Calculated properties

HgAgSI (space group #51), (001)-plane biaxial strain: +2.4%, cell clamped out of plane | PET-OMat-S (machine-learned potential) | strain-induced change in total energy: 5.739 meV atom⁻¹ | average in-plane stress (tensile positive): 1.153 GPa
α-AuTi, (001) in-plane biaxial strain of +2% | PET-OMat-S (machine-learned potential) | strain-induced change in total energy: 7.534 meV atom⁻¹ | average in-plane stress (tensile positive): 3.522 GPa
MgZn5S6 (space group C222), -3% uniaxial strain along [001] | PET-OMAD-S+D3(BJ) (machine-learned potential) | strain-induced change in total energy: 2.440 meV atom⁻¹ | uniaxial stress (+ tensile, − compressive): -1.326 GPa
ordered Hf0.5Zr0.5SnS4 (space group #10), +2.25% [100]/[010] shear strain | SCAN+rVV10 | strain-induced change in total energy: 1.661 meV atom⁻¹ | tangential stress: 1.013 GPa
PtCo3Fe (space group #11), (001) in-plane biaxial strain of +0.75% | EAM (force field) | strain-induced change in total energy: 0.486 meV atom⁻¹ | average in-plane stress (tensile positive): 0.844 GPa
alpha-tungsten monoboride (space group #141), +4.5% strain along [100], no Poisson relaxation | CHGNet 0.3.0 (machine-learned potential) | strain-induced change in total energy: 18.08 meV atom⁻¹ | uniaxial stress (+ tensile, − compressive): 11.66 GPa
Sn2GePb (space group I-42d), +1.5% uniaxial strain along [001], other dimensions held | SevenNet-0 (machine-learned potential) | strain-induced change in total energy: 0.959 meV atom⁻¹ | uniaxial stress (+ tensile, − compressive): 0.569 GPa
Hg4Cd2S3Se3 (space group #8), (100) in-plane biaxial strain of -2.4% | N12 | strain-induced change in total energy: 4.935 meV atom⁻¹ | average in-plane stress (tensile positive): -1.151 GPa
Sc2Mg2O5 (space group #194), uniaxial [1-100] strain of -4.5% | rigid-ion Morse (force field) | strain-induced change in total energy: 7.364 meV atom⁻¹ | uniaxial stress (+ tensile, − compressive): -3.837 GPa
SnAg6SO8 (space group #141), (110)-plane biaxial strain: +2%, cell clamped out of plane | GAM | strain-induced change in total energy: 2.190 meV atom⁻¹ | average in-plane stress (tensile positive): 1.292 GPa
Zn3Se2Te (space group #119), uniaxial [100] strain of +2% | Stillinger-Weber (force field) | strain-induced change in total energy: 2.921 meV atom⁻¹ | uniaxial stress (+ tensile, − compressive): 1.842 GPa
TaAs2 (space group C2/m), -2% biaxial strain in the (001) plane | PET-OMat-S+D3(BJ) (machine-learned potential) | strain-induced change in total energy: 13.60 meV atom⁻¹ | average in-plane stress (tensile positive): -6.268 GPa
VHf2ScC4 (space group #10), (010)-plane biaxial strain: -4.5%, cell clamped out of plane | DFT-r2SCAN (remark: doubtful) | strain-induced change in total energy: 97.50 meV atom⁻¹
Nb2CaS6 (space group #12), uniaxial [100] strain of -1% | DFT-r2SCAN | strain-induced change in total energy: 0.401 meV atom⁻¹ | uniaxial stress (+ tensile, − compressive): -0.453 GPa
Ag2SiO3 (space group P212121), +0.8% uniaxial strain along [010] | MACE-MPA-0+D3(BJ) (machine-learned potential) | strain-induced change in total energy: 0.080 meV atom⁻¹ | uniaxial stress (+ tensile, − compressive): 0.223 GPa
AgCrZr2 (space group #123), (001) in-plane biaxial strain of -2% | DFT-PBEsol (remark: doubtful) | strain-induced change in total energy: 6.009 meV atom⁻¹